First-principles data

- amorphous SiO2 surface bearing 4.1 OH groups per nm², reaction [C2F3O2]* + MoO2Cl2 → Cl* + [C2F3O2]MoO2Cl at a full inhibitor layer of CF3COOH (bound by CF3COOH + OH* → C2O2F3* + H2O; 3.4 per nm²), less one molecule per cell,, simulation cell cross-section 1.45 nm²: ωB97M-V//r2SCAN+rVV10 (remark: not checked against measurements; an unconfirmed saddle; one patch of a glass that a learned potential made; the slab has a lower form) ΔE_TS (vs. separated reactants) 0.78 eV, activation barrier relative to the adsorbed state 1.54 eV
- gaseous W(PF3)2, name: bis(trifluorophosphine)tungsten: ωB97X-D3(BJ) zero-point energy correction 0.580 eV
- rearranged clean β-Si3N4(0001) following N → 3 F substitution at 0.7 sites/nm², 1.50 nm^2 surface supercell: HSE06//r2SCAN+rVV10 (remark: a rebuilt layer, which a real surface needn't reach) vacuum-referenced VBM of the slab's upper half -7.27 eV, lowest unoccupied state in the upper half of the slab, referenced to the vacuum level -3.18 eV
- pristine tungsten (110) substrate, Ti atom (in Cl2Ti; bonded to 2 Cl, and to 4 W of the surface) of reacted TiCl4 (split into Cl2Ti (on W) and 2 × Cl (on W)), adsorbed at a surface density of 0.88 × 10¹⁴ per cm²: RPBE ΔSCF on r2SCAN+rVV10 geometries (remark: its lab check passed, but had no case like this; its calibration, in a metal, may not carry over; other products may be lower; less sure for a transition metal in a compound) Ti 2p3/2 BE (vs. E_F, one-point calibration to experiment) 454.12 eV
- dissociative electron attachment to gas-phase ReF6 yielding ReF5⁻ + F: B2GP-PLYP-D3(BJ)//ωB97X-D3(BJ) (remark: not checked against measurements) thermochemical threshold E_th(0 K) 0.69 eV
- monoclinic Cu4Bi5S10 [C2/m, monoclinic], r²SCAN geometry, b < c < a setting: PBEsol + Boltzmann transport with a constant relaxation time (remark: the same calculation in r2SCAN missed its lab check on Hall coefficients for a constant mean free path; a component's sign depends on the scattering that is assumed; so anisotropic that a polycrystal's value can lie far from the mean) ordinary ⟨R_H⟩ (295 K, B → 0, orientation average) 2.58 ×10⁻¹⁰ m³/C
- interstitial O2 in amorphous InGaZnO_x (In:Ga:Zn = 3:2:1), site bordering a void, molecular O2 with S = 1 for q = 0, O–In bond length 2.63 Å, other O without metal bonds: HSE06 (remark: a learned potential made the glass; not checked against measurements, and a related check on crystals missed; one site in one model) effective correlation energy U 0.87 eV
- Mo(N(CH3)2)2 adsorbed on Mo(321): rev-vdW-DF2 Bader net charge Q_ads -0.58 e, work function change upon adsorption at one adsorbate per 1.11 nm² -0.89 eV, highest-frequency harmonic mode of the adsorbate 2975 cm-1
- diamond cubic Si [Fd-3m], interstitial Hf, in its lowest form at each charge: DD-r2SCAN (remark: the spin is unsure) elastic dipole P at charge +1, Fermi level at the valence band maximum, with P_ij = P δ_ij (positive for expansion of the host) 8.6 eV
- amorphous In-Ga oxide (In:Ga = 1:1), O atom (bonded to 2 In and 1 Ga; 3.10 Å from the defect) at interstitial H (charge -1; as H on metal; nearest metals In at 1.8 Å, Ga at 2.3 Å, Ga at 2.9 Å, In at 3.0 Å and Ga at 3.2 Å): r2SCAN (remark: such values missed their lab check; a learned potential made the glass; usually not the lowest form at this charge) ¹⁷O quadrupolar coupling constant C_Q 4.78 MHz, quadrupole asymmetry parameter η 0.49
- the gas-phase dissociative ionization e⁻ + Hf(MeCp)(NMe2)3 → Hf(NMe2)3⁺ + MeCp + 2 e⁻: r2SCAN-D4//ωB97X-D3(BJ) (remark: not checked against measurements) thermochemical threshold E_th(0 K) 9.29 eV
- second transition state in the aqueous cleavage of the Si-H bond of Si(AsH2)(SiH3)(OH)-H (a cluster model of silicon with arsenic) by water, 3 further explicit waters, in pure water, associative path; at this point: Si-H breaks and H transfer: B3LYP-D4/C-PCM length of the Si–H bond to the leaving group 1.778 Å, absolute value of the imaginary frequency 950 cm-1